Computed values

* LaY2In9 [P4/mmm]: r²SCAN unit-cell parameter a 4.662 Å, c-axis length 14.00 Å
* ZrTiSn2S8 [P2/m], Sb at the S position (Sb_{S}) (next to 2 Sn and 1 Zr), 1 in 16: r²SCAN+SOC electronic DOS in a window of about ±0.4 eV centered on the Fermi energy 0.239 states/eV per atom